First-principles data

We ran HSE06 on a near-interface N dangling bond in Al2O3/Al0.25Ga0.75N(0001) with two N-Ga back bonds and one N-Al back bond (1.1 Å into the Al0.25Ga0.75N from interface 2, the N face, (000-1), of Al0.25Ga0.75N against Al2O3, total charge 0, reaction: N-H + H′2 → N-H′ + HH′) (remark: one path at one site in one model; not checked against measurements) and found that its activation energy of the forward reaction is 2.69 eV, its back-reaction barrier, E_b,rev is 2.69 eV and its energy of reaction (final minus initial state) is 0.00 eV.
We ran RPBE//rev-vdW-DF2 on SiH2F2(a) → SiHF2(a) + H(a) on the Mo(321) facet (remark: not checked against measurements) and found that its reaction energy E_rxn, non-interacting separate adsorbates is -0.78 eV.
When wurtzite-type AlN with lanthanum substituted on 16.7% of the cation sites ((0001) film at -3% biaxial strain, one quasi-random Al40La8N48 cell) is calculated with r2SCAN (remark: the same calculation in r2SCAN+rVV10 missed its lab check), the square of the thickness-mode electromechanical coupling factor k_t is 1.2 %.
We ran r²SCAN + harmonic transition-state theory on Ge_2O≡Ge dangling bond near the Ge(001)/GeO2 interface (0.9 Å into the Ge from interface 1, total charge 0, reaction: Ge-H → bare Ge + H on a nearby anion) (remark: one path at one site in one model; only H's modes are counted; no tunnelling; not checked against measurements) and found that its forward H/D kinetic isotope effect at 125 °C is 2.3 and its forward H/D kinetic isotope effect at 400 °C is 1.8.
When a surface Hf atom (bonded to 6 O, and to Cl of the adsorbate; 1.3 Å below the adsorbate-free surface's top heavy atom) beside intact adsorbed AlMe2Cl on bare monoclinic-phase HfO2 (-111) substrate (coverage 0.76 per nm²) is calculated with HSE06 ΔSCF on r²SCAN+rVV10 geometries (remark: its lab check passed, but had no case like this; its calibration, in a metal, may not carry over; less sure for a transition metal in a compound), the Hf 4f7/2 XPS peak position on a binding-energy scale zeroed at the adsorbate-free surface's vacuum level and calibrated with one measured line is 21.69 eV.
We ran r²SCAN + transition-state theory with a kT/h prefactor on a regular Hf-O bond near the interface of HfO2 on Si(001) (1.7 Å into the amorphous HfO2 from interface 1, the upper (001) face of Si against HfO2, total charge 0, reaction: among the atoms of Hf-O + H2, a step that breaks Si-O and H-H and forms Si-H, O-Hf and O-H) (remark: one path at one site in one model; a more direct path may be much lower; an end point may not be fully relaxed; more than one step, with one saddle converged; not checked against measurements) and found that its log10 of the ZPE-corrected reverse rate constant in s⁻¹ at 125 °C is 0.7 and its log10 of the ZPE-corrected reverse rate constant in s⁻¹ at 400 °C is 5.9.
We ran B2GP-PLYP-D3(BJ)//ωB97X-D3(BJ) on gaseous TeMe(NHMe) (name: methyl(methylamido)tellurium) (remark: not checked against measurements; the ion is at best metastable) and found that its EA_ad is -0.03 eV and its vertical detachment energy (VDE) of the anion is 1.34 eV.
We ran HISS on Os incorporated on the Si sublattice (OsSi) in beta-Si3N4 (net spin 1 μB at charge -1 and 0 μB at charge -2, in a metastable form at charge -2) (remark: one charge is never the lowest (negative U); a lower electronic state was found; such barriers missed their lab check, and real ones can be far lower) and found that its classical activation energy for electron capture at charge -1, from the CC diagram is 0.14 eV and its Marcus barrier height for electron trapping at the defect with charge -1 is 0.11 eV.
When the NiAl(110) slab with one Zn atom substituted at the Ni site 2.1 Å below its Al/Ni-terminated surface is calculated with rev-vdW-DF2, the height h of Zn above the top atoms of the bare surface is -2.00 Å, the Zn offset from the lattice site is 0.14 Å, the r(Zn–nearest Al) is 2.56 Å, the r(Zn–nearest Ni) is 2.70 Å, the QTAIM charge of Zn is -0.76 e and the maximum host-atom displacement is 0.20 Å.
We ran HSE06 ΔSCF on an O atom (bonded to 2 Si at 1.65 to 1.66 Å with an angle of 139°; 2.6 Å from the defect's centre; 2.9 Å into the amorphous SiO2 from the Si0.75Ge0.25/SiO2 interface at the channel's upper face) at an O vacancy (charge 0; 2.2 Å into the amorphous SiO2 from the Si0.75Ge0.25/SiO2 interface at the channel's upper face) in a stack of HfO2/SiO2/strained-Si0.75Ge0.25(001) stack (Si in-plane lattice parameter) (remark: atoms' shifts narrowly missed their lab check; one small model of the interface; the alloy is an ordered stand-in) and found that its O 1s binding energy shift with respect to the same atom without the defect is -0.39 eV.
When the etch step (*NH)3SiF + CH3F(g) → (*NH)2SiF2 + *NH(CH3) (CH3F breaking the Si-N back bond; NH in place of three of the site's O neighbours) on α-cristobalite SiO2(101) with 4.9 single silanols per nm² (1.63 nm² cell) is calculated with transition-state theory on ωB97M-V//r²SCAN+rVV10 with a CCSD(T) cluster correction (remark: r2SCAN+rVV10 missed its lab check on barriers), the log10 of the rate in s⁻¹ at which a free site reacts over the barrier with the gas at 1 Torr, 25 °C is -41.3, the log10 of the rate in s⁻¹ at which a free site reacts over the barrier with the gas at 1 Torr, 250 °C is -23.0, the log10 of the rate in s⁻¹ at which a free site reacts over the barrier with the gas at 1 Torr, 600 °C is -13.0, the log10 k_ads→TS (s⁻¹) at 25 °C, adsorbed state as reactant is -37.0, the log10 k_ads→TS (s⁻¹) at 250 °C, adsorbed state as reactant is -16.4 and the log10 k_ads→TS (s⁻¹) at 600 °C, adsorbed state as reactant is -5.4.
When a free-standing (101) slab of polar orthorhombic (Pca21) Hf0.5Zr0.5O2 with 8 cation layers (polar axis c, Hf and Zr in alternate planes, in-plane lattice relaxed, with areas as cut, bare, faces named by its polarization as cut) is calculated with r²SCAN+rVV10 (remark: not checked against measurements; the film left that phase as it relaxed, and what it became depends on the search), the effective CN in cation plane 1, counted from the surface toward which the polarization points is 5.1, the effective CN in cation plane 2, counted from the surface toward which the polarization points is 6.9, the effective CN in cation plane 3, counted from the surface toward which the polarization points is 6.7, the effective CN in cation plane 4, counted from the surface toward which the polarization points is 6.8, the effective CN in cation plane 5, counted from the surface toward which the polarization points is 6.8 and the effective CN in cation plane 6, counted from the surface toward which the polarization points is 6.7.
When a Zn atom (bonded to 4 O; 3.88 Å from the defect) at interstitial H (charge -1; as a hydroxyl; nearest metals Zn at 2.3 Å, Ga at 2.3 Å, In at 2.6 Å, Ga at 2.7 Å and Ga at 3.2 Å) in non-crystalline InGaZnO4 is calculated with r2SCAN (remark: not checked against measurements; a learned potential made the glass; it may ionize in a larger cell; metals trap two of the electrons, and in HSE06 such forms are almost never as stable as charge +1; includes a lasting rearrangement of the glass; without the cell's charged background, about 0.2 eV higher per unit of positive charge; with the core hole its sign may differ), the initial-state Zn 1s core-level shift (CLS) from the mean Zn binding energy in the defect-free film is 0.35 eV and the ΔE_B(Zn 1s, initial state) with respect to the same site in the defect-free cell is 0.07 eV.
When gaseous GaCl2(NEt2) (name: dichloro(diethylamido)gallium) is calculated with binary-encounter-Bethe (BEB) theory on Hartree-Fock orbitals with an ωB97M-V threshold (remark: not checked against measurements), the ⟨σ_ion v⟩ for Maxwellian electrons at kT_e = 2 eV is 4.1e-16 m³/s, the ⟨σ_ion v⟩ for Maxwellian electrons at kT_e = 3 eV is 3.5e-15 m³/s, the ⟨σ_ion v⟩ for Maxwellian electrons at kT_e = 5 eV is 2.4e-14 m³/s and the ⟨σ_ion v⟩ for Maxwellian electrons at kT_e = 10 eV is 1.4e-13 m³/s.
When MoSi2 [I4/mmm, tetragonal] (C11b structure, under a constant hydrostatic pressure of 4 GPa, in tension along [001], other stresses relaxed, stress and strain counted from the hydrostatic state) is calculated with r2SCAN, the transverse strain perpendicular to the loading direction and to [100] at 1% tensile strain is -0.2 %, the transverse strain perpendicular to the loading direction and to [100] at 2.5% tensile strain is -0.5 %, the transverse strain perpendicular to the loading direction and to [100] at 5% tensile strain is -0.9 %, the transverse strain perpendicular to the loading direction and to [100] at 7.5% tensile strain is -1.3 % and the transverse strain perpendicular to the loading direction and to [100] at 10% tensile strain is -1.7 %.
We ran r²SCAN + T-matrix and Boltzmann transport on Ta incorporated on the Ga sublattice (TaGa) in beta-Ga2O3 [C2/m, monoclinic] (octahedral Ga site, charge +2, no free-carrier scattering, 1e20 defects/cm³) (remark: this method missed its lab check on dopants that give free carriers; the longest shear waves are probably too slow) and found that its average phonon-defect relaxation rate 1/τ at 1 THz, mass mismatch only is 0.24 ns⁻¹.